Computed values

DFT-r2SCAN gives TiCo6As4 [P-6m2] an arsenic 4p occupation number per atom of 3.7 and an As 4p-band center vs. EF (occupied states) of -5.31 eV.

r2SCAN+rVV10 gives C22H22CuN8O4 [P-1] a copper 3d occupation number per atom of 9.3, a Cu 3d-band center vs. VBM (occupied states) of -2.70 eV, a carbon 2p occupation number per atom of 2.6, a C 2p-band center vs. VBM (occupied states) of -5.87 eV, an oxygen 2p occupation number per atom of 4.0 and an O 2p-band center vs. VBM (occupied states) of -5.84 eV.